Computed values

HSE06 on r2SCAN geometries gives an O atom (bonded to 2 In, 1 Ga and 1 Zn; to 1 In, 1 Ga and 2 Zn without the defect; 2.81 Å from the defect) at interstitial H (charge -1; as H on metal; nearest metals In at 1.9 Å, In at 1.9 Å, Ga at 2.8 Å, Ga at 2.8 Å and Zn at 3.2 Å) in InGaZnO<sub>4</sub> in the amorphous phase (remark: such values missed their lab check; a learned potential made the glass; usually not the lowest form at this charge; includes a lasting rearrangement of the glass; the sign means little, as η is near 1) a ¹⁷O quadrupole coupling C_Q (eQV_zz/h) of 1.51 MHz.